Simulation summary

| crystal | space group | system | theory | remark | specific surface energy [J/m^2] |
|---|---|---|---|---|---|
| (110) antifluorite Rb<sub>2</sub>O surface | - | 14.2 Å film | TM | doubtful: it includes the strain energy of another functional's geometry | 0.34 |
| (010) monoclinic LaAs<sub>2</sub> surface | No. 14 | 3.4 Å film | PET-MAD-S 1.6+D3(BJ) (machine-learned potential) | - | 0.91 |
| BaAuGe2 | Cmcm | (001) surface, 8.9 Å film | PBEsol | - | 0.78 |
| (001) triclinic Au<sub>2</sub>Cu<sub>13</sub> surface | No. 2 | 11.0 Å film | PBEsol | - | 1.72 |
| (001) monoclinic LaSeO<sub>3</sub>F surface | No. 11 | 6.7 Å film | PBEsol | - | 0.42 |
| (100) tetragonal MgPt<sub>2</sub>In surface | No. 139 | 10.4 Å film | HSE06 | doubtful: it includes the strain energy of another functional's geometry | 1.26 |
| (101) tetragonal Mo<sub>4</sub>BSi surface | No. 124 | 5.5 Å film | HSE06 | doubtful: it includes the strain energy of another functional's geometry | 2.76 |
| (110) cubic RbKMnF<sub>6</sub> surface | No. 216 | 8.8 Å film | SevenNet-l3i5+D3(BJ) (machine-learned potential) | - | 0.30 |
| (0001) hexagonal NbRu<sub>3</sub> surface | No. 194 | 6.5 Å film | PBEsol | - | 2.61 |
| PtAuAg2 | P-6m2 | (11-20) surface, 5.6 Å film | MACE-MPA-0 (machine-learned potential) | - | 1.08 |
| (11-20) rhombohedral SnZrBr<sub>6</sub> surface | No. 148 | 10.2 Å film | HISS | doubtful: it includes the strain energy of another functional's geometry | 0.12 |
| (100) monoclinic Pd<sub>2</sub>Au<sub>3</sub>Sn<sub>2</sub> surface | No. 12 | 13.8 Å film | vdW-DF3-opt2 | doubtful: it includes the strain energy of another functional's geometry | 1.10 |
| YAgSSe | P21 | (100) surface, 12.5 Å film | LDA | doubtful: it includes the strain energy of another functional's geometry | 0.60 |
| (10-10) hexagonal ScZr<sub>8</sub> surface | No. 191 | 14.9 Å film | r2SCAN+SOC | doubtful: it includes the strain energy of another functional's geometry | 1.97 |
| (001) spinel MnO<sub>2</sub> surface | - | 8.0 Å film | vdW-DF2 | not the ground state; doubtful: it includes the strain energy of another functional's geometry | 1.02 |
| BaSr2Zn | P4mm | (110) surface, 8.5 Å film | r2SCAN+SOC | doubtful: it includes the strain energy of another functional's geometry | 0.43 |
| (110) cubic CsK<sub>2</sub>Sb surface | No. 225 | 6.0 Å film | LAK | doubtful: it includes the strain energy of another functional's geometry | 0.23 |
| (100) tetragonal ZrCu<sub>2</sub>Si<sub>2</sub> surface | No. 139 | 9.3 Å film | r2SCAN | - | 1.85 |
| (110) tetragonal RhPt<sub>5</sub> surface | No. 123 | 7.8 Å film | r2SCAN+SOC | doubtful: it includes the strain energy of another functional's geometry | 2.13 |
| (100) orthorhombic SnSi<sub>4</sub>C<sub>2</sub>Ge<sub>3</sub> surface | No. 44 | 5.2 Å film | HSE06 | doubtful: it includes the strain energy of another functional's geometry | 1.10 |
| BaHAt | P4/nmm | (100) surface, 11.8 Å film | HSE06 | - | 0.33 |
| (11-20) rhombohedral LaYBiTe surface | No. 160 | 6.7 Å film | LDA | doubtful: it includes the strain energy of another functional's geometry | 1.01 |
| (010) orthorhombic CaZrO<sub>3</sub> surface | No. 63 | 10.3 Å film | LDA | doubtful: it includes the strain energy of another functional's geometry | 1.61 |
| (100) tetragonal V<sub>4</sub>Ru<sub>4</sub>Ni<sub>5</sub> surface | No. 87 | 9.2 Å film | HSE06 | doubtful: it includes the strain energy of another functional's geometry | 2.98 |